Simulation summary

When monoclinic BaCa3Ag4Sn4 (C2) is calculated with DFT-r2SCAN, the mean nearest-neighbour (NN) distance of barium for a coordination number of 12 is 3.465 angstrom and the mean nearest-neighbour (NN) distance of calcium for a coordination number of 12 is 3.404 angstrom.
When orthorhombic BaCaNb2B8 (Immm) is calculated with DFT-r2SCAN, the mean nearest-neighbour (NN) distance of barium for a coordination number of 12 is 2.973 angstrom.
When monoclinic BaSrCaWO6 (Cm) is calculated with DFT-r2SCAN, the mean nearest-neighbour (NN) distance of barium for a coordination number of 12 is 2.961 angstrom and the mean nearest-neighbour (NN) distance of strontium for a coordination number of 12 is 2.954 angstrom.
When monoclinic BaSrLa2Zn4Si4 (C2/m) is calculated with DFT-r2SCAN, the mean nearest-neighbour (NN) distance of barium for a coordination number of 12 is 3.482 angstrom and the mean nearest-neighbour (NN) distance of strontium for a coordination number of 12 is 3.465 angstrom.